Calculated properties

| Compound | Symmetry | Case | Functional | Result |
|---|---|---|---|---|
| HfSi5C6 | R3 | - | PBE | electron effective mass 0.46 electron masses |
| ZnSiO3 (zinc metasilicate) | R32 | +4.5% strain applied along the [11-20] axis | rigid-ion Morse (force field) | energy relative to the unstrained cell 8.945 meV/atom; uniaxial stress, positive in tension 5.414 GPa |
| SnHgSeTe | Pmm2 | -3% uniaxial strain along [001] | WC | density of states within about 0.2 eV of the Fermi level 0.213 states/eV per atom; mean Fermi velocity 6.683 10⁵ m/s |
| SnGe3HfSiN8 | Pm | +1.5% strain applied along the [100] axis | MACE-MPA-0 (machine-learned potential) | volume 13.8 Å³ per atom |